DFT results

Compound	Symmetry	Functional	Bulk resistivity at room temperature [uOhm cm]	measured
tetragonal NiCuAl2Si2	P-4m2, tetragonal	DFT-r2SCAN	5.4	-
orthorhombic Li3NiNCl	Pmm2, orthorhombic	DFT-PBEsol	5.9	-
tetragonal ScWTcOs	P4/nmm, tetragonal	DFT-r2SCAN	7.7	-
Pt2CdZn	P4/mmm	DFT-r2SCAN	3.4	-
tetragonal ordered Mg0.5Cd0.5Pd	P4/mmm, tetragonal	DFT-PBEsol	3.8	-
tetragonal La3YSb2	P-4m2, tetragonal	DFT-r2SCAN	125.9	-
LuGaC	Cmcm	DFT-PBEsol	21.2	-
ZrTa2Tc2Ru	Cmmm	DFT-r2SCAN	5.4	-
rhombohedral ordered ThSb0.5P0.5	R-3m, rhombohedral	DFT-r2SCAN	37.8	-
cubic ScTaOs2	Fm-3m, cubic	DFT-r2SCAN	5.4	-
Zr3TiN4	Pm-3m	DFT-PBEsol	16.9	-
tetragonal CaBeSi	P4/nmm, tetragonal	DFT-PBEsol	57.6	-
tetragonal TiNbMo4	P4/mmm, tetragonal	DFT-r2SCAN	6.9	-
tetragonal OsRhIr2Al4	P4/mmm, tetragonal	DFT-PBEsol	2.9	-
orthorhombic Re2O5	Cmmm, orthorhombic	DFT-PBEsol	7.7	-
tetragonal MgPt2Be	P4/mmm, tetragonal	DFT-r2SCAN	4.0	-
InNbS2	P-6m2	DFT-r2SCAN	70.9	-
tetragonal ThCu2Si2	I4/mmm, tetragonal	DFT-r2SCAN	24.8	-
B2 CaCd	-	DFT-PBEsol	11.1	-
trigonal Ca2N	P-3m1, trigonal	DFT-r2SCAN	8.7	-
rock-salt TiC	Fm-3m	DFT-r2SCAN	11.7	resistivity 52 μΩ cm
B2 TiRu	Pm-3m, cubic	DFT-r2SCAN	5.2	-
tetragonal MgRhH	P4/mmm, tetragonal	DFT-PBEsol	4.8	-
Ni2SbTe	P-6m2	DFT-PBEsol	13.8	-
ThCr2Si2-type ScCo2Si2	-	DFT-r2SCAN	13.9	-
hexagonal LuMgIn	P-62m, hexagonal	DFT-r2SCAN	23.0	-
orthorhombic SrAgCd	Imm2, orthorhombic	DFT-PBEsol	19.9	-
cubic Ir4ZnAl3	Im-3m, cubic	DFT-r2SCAN	2.3	-
hexagonal NaCa4	P6_3/mmc, hexagonal	DFT-r2SCAN	9.9	-
TiO	P-62m	DFT-PBEsol	23.7	TiO (B1, Fm-3m): resistivity 285 μΩ cm (298 K)
tetragonal ThBiPo	P4/nmm, tetragonal	DFT-PBEsol	21.2	-
rhombohedral Pd3Hg2S2	R-3m, rhombohedral	DFT-PBEsol	23.9	-